Formula	Symmetry	Case	Theory	Result
InIr<sub>3</sub>S<sub>6</sub>	I4<sub>1</sub>/amd, No. 141	temperature: 300	r2SCAN+rVV10	r2SCAN BTE lattice thermal conductivity along c at room temperature 14.90 W/mK
antifluorite Rh<sub>2</sub>P	-	-	G₀W₀@r2SCAN	hot-electron lifetime at 2 eV (G0W0) 11.5 fs; G0W0 electron inelastic mean free path at 2 eV 7.3 nm; G0W0 electron inelastic mean free path at 5 eV 2.8 nm; inelastic lifetime τ of 2 eV holes in the G0W0 approximation 6.9 fs; hole IMFP at 2 eV (G0W0) 2.5 nm
cubic ReO<sub>3</sub>	Pm-3m, No. 221	-	the bands' velocities (r2SCAN, with PBEsol's spin-orbit correction)	r2SCAN plasma energy including any spin-orbit correction 5.70 eV
Ga4As4H4ICl3	Pm	-	r2SCAN+rVV10 with independent particles and HSE06's gap	spread of the absorption onset energy E<sub>onset</sub> between polarisations 1.93 eV; ε<sub>∞</sub> (IPA) 5.51; photovoltaic efficiency limit for an absorber thickness of 500 nm 20.7 %; α(589 nm) 1.23 per μm
CdZnAs<sub>2</sub>	Pca2<sub>1</sub>, No. 29	-	r2SCAN+rVV10	net magnetization 0.00 μ_B/atom
Zn3Te2S	Cmc21	-	r2SCANh, of the electrons alone, at long wavelengths	birefringence 0.036; RI 2.582
Li<sub>3</sub>Ga<sub>3</sub>Ge	P-4m2, No. 115	-	r²SCAN	V/N 16.1 A^3/atom
chalcopyrite LiGaTe2	I-42d	-	r2SCAN+rVV10	bulk modulus B<sub>0</sub> 32 GPa
FeNiSb6	C2/m	-	r2SCAN with spin-orbit coupling	E<sub>inv</sub> (r2SCAN, negative for inverted bands) -0.07 eV
NaGaBiSb<sub>3</sub>	Pnma, No. 62	temperature: 300	Boltzmann equation in PET-MAD, on a structure that the potential relaxed and DFT didn't	relative coherence contribution to the lattice thermal conductivity at room temperature (BTE, machine-learned potential) 8.29 %; τ<sub>4ph</sub>⁻¹/τ<sub>tot</sub>⁻¹ for heat-carrying phonons at room temperature (machine-learned potential, Boltzmann equation) 12.3 %; phonon MFP at 50% of cumulative κ<sub>L</sub> at room temperature from the Boltzmann transport equation with an MLIP 10.9 nm; BTE-calculated a-axis lattice thermal conductivity κ<sub>L</sub> at room temperature using a machine learning potential (MLP) 0.48 W/mK; lattice thermal conductivity along the b axis at room temperature from the Boltzmann transport equation with a machine-learning potential 1.76 W/mK; lattice thermal conductivity along [001] at room temperature obtained by solving the BTE with MLIP force constants 0.48 W/mK
Sr3AgHBrF3	Pmmn	-	r²SCAN	theoretical density 4.68 g/cm3; E<sub>hull</sub> (compound itself excluded from the hull) 51 meV per atom; cohesive energy (E<sub>coh</sub>) 4.27 eV per atom
Os2ZrSn	Fm-3m	temperature: 300	r²SCAN	r2SCAN BTE lattice thermal conductivity along c at room temperature 23.28 W/mK